Compound & System & Theory & Electron affinity (EA) [eV] \\
\hline
Bi₂Te₃ & neutral tellurium vacancy (site 3 of 3) in a sheet, simulation box of 30 atoms & HSE12 & 4.0 \\